Simulation summary

At the r2SCAN+U level, lithium aluminum vanadium oxide (Li2Al2VO5) (space group No. 13) shows a calculated density of 3.91 g/cm³ and a formation energy with respect to competing phases of 26 meV/atom.
At the r2SCANh level, copper zinc indium sulfide (CuZn14InS16) (space group No. 121) shows a computed band gap including spin-orbit coupling of 2.25 eV, a calculated density of 4.21 g/cm³ and a formation energy with respect to competing phases of 13 meV/atom.
At the DFT-r2SCAN level, Li29Zn2O(CN2)15(NH2) (space group No. 1) shows a calculated density of 1.70 g/cm³, a formation energy with respect to competing phases of 35 meV/atom and an E_coh per atom of 4.70 eV per atom.
At the r2SCAN+rVV10 level, AgIn3As2Te2 (space group No. 115) shows a calculated density of 5.80 g/cm³, a formation energy with respect to competing phases of 10 meV/atom and an E_coh per atom of 3.11 eV per atom.
According to DFT-r2SCAN, mercury indium oxide (HgIn15O24) (space group No. 2) has a heat of formation of -1.72 eV per atom.
According to r2SCANh, BiTa7V7TcO40 (space group No. 8) has a computed E_gap of 2.73 eV.
At the DFT-HSE06 level, calcium nitride (Ca7N10) (space group No. 12) shows a computed E_gap of 0.76 eV.
At the DFT-r2SCAN level, calcium ruthenium oxide (Ca15RuO16) (space group No. 229) shows an average volume per atom of 13.4 Å^3/atom.
According to DFT-r2SCAN, LuHf2O5I (space group No. 14) has a heat of formation of -3.48 eV per atom.
At the r2SCAN+rVV10 level, MgSc2Te4 (space group P-3m1) shows a net spin moment of 0.00 Bohr magnetons per atom.
At the r2SCAN+rVV10 level, SnGe6As (space group No. 164) shows a net spin moment of 0.00 Bohr magnetons per atom.
At the DFT-r2SCAN level, niobium oxide (Nb24O25) (space group No. 123) shows an average volume per atom of 12.4 Å^3/atom.
At the DFT-r2SCAN level, a (031)-oriented surface of magnesium silver phosphide (Mg4AgP3) (space group No. 44) shows an E_surf of 0.69 J/m².
According to DFT-r2SCAN, the (0001) surface of K3Si2C12 (space group P-3m1) (remark: perhaps lowered by a distortion) has an E_surf of 0.21 J/m².
According to r2SCAN+U, Ni7CrNb16O48 (space group C2) (remark: the magnetic order is undecided) has a net spin moment of 0.14 Bohr magnetons per atom.
At the DFT-r2SCAN level, LiHfPtAl (space group F-43m) shows a calculated density of 10.88 g/cm³ and an E_coh per atom of 5.25 eV per atom.